We ran PBEsol on rescaled r²SCAN geometries on (111) cleavage with Ru replacing Ir atoms at the fracture plane in cubic iridium [Fm-3m] (3.91 Ru per nm² or 1 per 4 primitive cells of the plane, neutral cell, cut between atomic planes 2.22 Å apart) (remark: not checked against measurements; may be of another magnetic state) and found that its change in the rigid work of separation per Ru atom (from the pure crystal's) is 0.33 eV, its peak traction (in rigid separation, estimated at r2SCAN's peak opening) is 45.8 GPa and its relative change in the peak traction (from the pure crystal's, estimated at r2SCAN's peak opening) is 2.4 %.